We ran r2SCAN+D4 on hexagonal GaBN<sub>2</sub> (P-6m2, #187) (external pressure of 1 GPa) and found that its electron effective mass is 0.56 m_0.

We ran PET-OMat-S (machine-learned potential) on monoclinic Ca<sub>4</sub>AgPd<sub>3</sub>Zn<sub>2</sub> (C2, #5) and found that its mean atomic volume is 22 Å^3/atom.

When triclinic C<sub>6</sub>H<sub>12</sub>N<sub>2</sub>S<sub>4</sub> (P-1, #2) is calculated with HSE06+D3(BJ) (remark: doubtful), the hole effective mass (harmonic mean over directions) is 2.321 m_0.

When tetragonal CoPt<sub>2</sub>Pd<sub>5</sub> (I4/mmm, #139) (FM ordering) is calculated with rSCAN, the magnetic moment per atom is 0.5 Bohr magnetons per atom.